formula & case & functional & isotropic ¹⁷O hyperfine coupling a [MHz] & axial ¹⁷O hyperfine coupling b (A∥ = a + 2b) [MHz] & quadrupole coupling eQVzz/h of ¹⁷O [MHz] & net spin on the atom (in its Voronoi cell) [electrons] \\
\hline
monoclinic HfO$_2$ & titanium on the hafnium site, charge -1, spin 1/2, about C1 symmetry, nucleus: O with 3 Hf at 2.11 to 2.21 Å and 1 Ti at 2.19 Å, 2.19 Å from the atom with the most spin & DD-PBE0 on HSE06 geometries & 1.52 & -2.02 & 0.66 & 0.015 \\